vanadium–hafnium neutral-atom pair in isolation, lowest electronic state found, head-on collision, by centre-of-mass energy by scalar-relativistic Hartree-Fock (remark: not checked against measurements; lacks spin-orbit coupling, which matters here) -> turning-point distance for a collision energy of 10 eV 1.613 angstrom, turning-point distance for a collision energy of 30 eV 1.333 angstrom, turning-point distance for a collision energy of 100 eV 1.061 angstrom
nitrogen–palladium neutral-atom pair in isolation, lowest electronic state found, head-on collision, by centre-of-mass energy by scalar-relativistic LDA (remark: not checked against measurements) -> turning-point distance for a collision energy of 1 eV 1.350 angstrom, turning-point distance for a collision energy of 3 eV 1.298 angstrom, turning-point distance for a collision energy of 10 eV 1.182 angstrom, turning-point distance for a collision energy of 30 eV 1.020 angstrom, turning-point distance for a collision energy of 100 eV 0.813 angstrom, turning-point distance for a collision energy of 300 eV 0.630 angstrom
manganese–arsenic neutral-atom pair in isolation, lowest electronic state found, head-on collision, by centre-of-mass energy by scalar-relativistic Hartree-Fock (remark: not checked against measurements) -> turning-point distance for a collision energy of 1000 eV 0.545 angstrom, turning-point distance for a collision energy of 3000 eV 0.3844 angstrom
an isolated pair of neutral F and Sr atoms, lowest electronic state found, head-on collision, by centre-of-mass energy by scalar-relativistic ωB97M-V (remark: not checked against measurements) -> turning-point distance for a collision energy of 1 eV 1.488 angstrom, turning-point distance for a collision energy of 3 eV 1.433 angstrom, turning-point distance for a collision energy of 10 eV 1.299 angstrom, turning-point distance for a collision energy of 30 eV 1.102 angstrom, turning-point distance for a collision energy of 100 eV 0.866 angstrom, turning-point distance for a collision energy of 300 eV 0.662 angstrom
hydrogen–osmium neutral-atom pair in isolation, lowest electronic state found, head-on collision, by centre-of-mass energy by scalar-relativistic PBE0 (remark: not checked against measurements; lacks spin-orbit coupling, which matters here) -> turning-point distance for a collision energy of 1 eV 1.142 angstrom, turning-point distance for a collision energy of 3 eV 1.074 angstrom, turning-point distance for a collision energy of 10 eV 0.934 angstrom, turning-point distance for a collision energy of 30 eV 0.754 angstrom, turning-point distance for a collision energy of 100 eV 0.545 angstrom
titanium–chromium neutral-atom pair in isolation, lowest electronic state found, head-on collision, by centre-of-mass energy by scalar-relativistic Hartree-Fock (remark: not checked against measurements) -> turning-point distance for a collision energy of 10 eV 1.493 angstrom, turning-point distance for a collision energy of 30 eV 1.176 angstrom, turning-point distance for a collision energy of 100 eV 0.900 angstrom, turning-point distance for a collision energy of 300 eV 0.694 angstrom, turning-point distance for a collision energy of 1000 eV 0.501 angstrom, turning-point distance for a collision energy of 3000 eV 0.3346 angstrom
magnesium–thallium neutral-atom pair in isolation, lowest electronic state found, head-on collision, by centre-of-mass energy by scalar-relativistic r2SCAN (remark: not checked against measurements) -> turning-point distance for a collision energy of 1000 eV 0.563 angstrom, turning-point distance for a collision energy of 3000 eV 0.3898 angstrom
an isolated pair of neutral Ni and Zn atoms, lowest electronic state found, head-on collision, by centre-of-mass energy by scalar-relativistic Hartree-Fock (remark: not checked against measurements) -> turning-point distance for a collision energy of 3 eV 1.969 angstrom, turning-point distance for a collision energy of 10 eV 1.549 angstrom, turning-point distance for a collision energy of 30 eV 1.261 angstrom, turning-point distance for a collision energy of 100 eV 0.988 angstrom, turning-point distance for a collision energy of 300 eV 0.763 angstrom, turning-point distance for a collision energy of 1000 eV 0.537 angstrom
lithium–krypton neutral-atom pair in isolation, lowest electronic state found, head-on collision, by centre-of-mass energy by scalar-relativistic ωB97M-V (remark: not checked against measurements) -> turning-point distance for a collision energy of 1000 eV 0.2914 angstrom, turning-point distance for a collision energy of 3000 eV 0.1702 angstrom
nickel–palladium neutral-atom pair in isolation, lowest electronic state found, head-on collision, by centre-of-mass energy by scalar-relativistic LDA (remark: not checked against measurements) -> turning-point distance for a collision energy of 1000 eV 0.606 angstrom, turning-point distance for a collision energy of 3000 eV 0.4348 angstrom
lithium–osmium neutral-atom pair in isolation, lowest electronic state found, head-on collision, by centre-of-mass energy by scalar-relativistic PBE0 (remark: not checked against measurements; lacks spin-orbit coupling, which matters here) -> turning-point distance for a collision energy of 1 eV 1.614 angstrom, turning-point distance for a collision energy of 3 eV 1.464 angstrom, turning-point distance for a collision energy of 10 eV 1.216 angstrom, turning-point distance for a collision energy of 30 eV 0.979 angstrom, turning-point distance for a collision energy of 100 eV 0.738 angstrom
chlorine–silver neutral-atom pair in isolation, lowest electronic state found, head-on collision, by centre-of-mass energy by scalar-relativistic ωB97M-V (remark: not checked against measurements) -> turning-point distance for a collision energy of 1000 eV 0.567 angstrom, turning-point distance for a collision energy of 3000 eV 0.3861 angstrom
an isolated pair of neutral K and Rb atoms, lowest electronic state found, head-on collision, by centre-of-mass energy by scalar-relativistic Hartree-Fock (remark: not checked against measurements) -> turning-point distance for a collision energy of 1 eV 2.893 angstrom, turning-point distance for a collision energy of 3 eV 2.335 angstrom, turning-point distance for a collision energy of 10 eV 1.879 angstrom, turning-point distance for a collision energy of 30 eV 1.507 angstrom, turning-point distance for a collision energy of 100 eV 1.114 angstrom, turning-point distance for a collision energy of 300 eV 0.818 angstrom
sodium–zinc neutral-atom pair in isolation, lowest electronic state found, head-on collision, by centre-of-mass energy by scalar-relativistic LDA (remark: not checked against measurements) -> turning-point distance for a collision energy of 1000 eV 0.4318 angstrom, turning-point distance for a collision energy of 3000 eV 0.2848 angstrom
sulfur–lanthanum neutral-atom pair in isolation, lowest electronic state found, head-on collision, by centre-of-mass energy by scalar-relativistic ωB97M-V (remark: not checked against measurements) -> turning-point distance for a collision energy of 1 eV 1.775 angstrom, turning-point distance for a collision energy of 3 eV 1.723 angstrom, turning-point distance for a collision energy of 10 eV 1.595 angstrom, turning-point distance for a collision energy of 30 eV 1.399 angstrom, turning-point distance for a collision energy of 100 eV 1.121 angstrom, turning-point distance for a collision energy of 300 eV 0.838 angstrom
bromine–cadmium neutral-atom pair in isolation, lowest electronic state found, head-on collision, by centre-of-mass energy by scalar-relativistic PBE0 (remark: not checked against measurements) -> turning-point distance for a collision energy of 1000 eV 0.661 angstrom, turning-point distance for a collision energy of 3000 eV 0.4693 angstrom